With PBEsol, we obtain for BaGa2PbO6 (No. 148) a calculated band gap E_g of 2.26 eV.
With r2SCAN, we obtain for Ba3ZrSn2O9 (No. 164) a volume per atom of 14.3 Å3/atom.
With r2SCAN, we obtain for HfAu2Cu (P4/mmm) a density of 15.71 g cm⁻³, an average nearest-neighbor distance of 2.748 angstrom, a lattice parameter a of 3.180 angstrom, a c-axis length of 6.649 angstrom and an average Hf-site bond length (12 nearest neighbors) of 2.995 angstrom.
With HISS, we obtain for L12 TaIr3 a density of states within about 0.2 eV of the Fermi energy of 0.189 states/eV per atom and a mean Fermi speed of 8.798 10⁵ m/s.